First-principles data

PBEsol+D3 predicts that the (100) tetragonal Cd₅SeTe₄ surface in I-4m2 (4.5 Å thin film) has an electron affinity (EA) of 3.52 eV.

PBE0 predicts that monoclinic Al₂Ga₂S₂SeTe in Cm has a calculated band gap E_g of 2.51 eV.

DFT (LDA) predicts that cubic AgPdZn₂ in Fm-3m (remark: doubtful: it includes the strain energy of another functional's geometry) has a formation energy per atom of -0.29 eV/atom.

DFT (r2SCAN) gives a neutral In vacancy (site 4 of 5) in In5Ga3As8 in Pm (32-atom cell, from the pure elements) (remark: doubtful) a defect formation energy of 3.66 eV.

LAK predicts that a 2D sheet of Ga₂In₂S₃Se (remark: doubtful) has an electron affinity (EA) of 3.94 eV.

hybrid DFT (HSE06) predicts that the (100) surface of CaAg3In in I4mm (10.3 Å film) has a work function φ of 3.60 eV.

WC predicts that the (001) tetragonal As₂Cd surface in P4₁2₁2 (20.6 Å thin film) has an IP of 4.48 eV.

TM gives the (010) monoclinic AlAsInP surface in Cm (10.2 Å thin film) a calculated band gap E_g of 1.03 eV.

DFT (LDA) gives the (010) monoclinic Al₂O₃ surface in C2/c (8.6 Å thin film) a surface energy of 1.88 J/m2. In the lab, Al2O3 (phase not stated) shows a mean surface energy of 0.905 J/m² (face).

r²SCAN+rVV10 predicts that a 2D sheet of rhombohedral Sc₂Se₃ in R-3m (2-layer slab) has a calculated direct gap E_g,dir of 2.280 eV. Measurements on bulk Sc2Se3 (Fddd) find a band gap of 2.13 eV.

DFT (r2SCAN) gives a 2D sheet of trigonal HfNbS₆Zr in P312 (1-layer) a calculated band gap E_g of 0.00 eV.

DFT-PBEsol gives tin replacing germanium (Sn_Ge) in cubic GePd₇ in Fm-3m (sublattice concentration 1/4) a DOS near E_F (about ±0.4 eV) of 1.117 states/eV per atom.